First-principles data

cubic metallic lead (space group Fm3̄m) / WC / density of electronic states g(E) within roughly 0.2 eV on either side of the Fermi level 0.491 states/eV per atom / Fermi velocity averaged over the Fermi surface 14.28 10⁵ m/s
Au2CuSn (space group P4mm) / GGA-PBE / density of electronic states g(E) within roughly 0.2 eV on either side of the Fermi level 0.289 states/eV per atom / Fermi velocity averaged over the Fermi surface 9.793 10⁵ m/s
Rb3Bi (space group P63/mmc), (0001) surface, 17.4 Å film / optB86b-vdW / density of electronic states g(E) within roughly 0.2 eV on either side of the Fermi level 0.146 states/eV per atom
hexagonal NiFe (space group P6̄m2), (112̄0) facet, 8.6 Å film / LDA / density of electronic states g(E) within roughly 0.2 eV on either side of the Fermi level 1.145 states/eV per atom / maximum site-projected spin moment 2.881 Bohr magnetons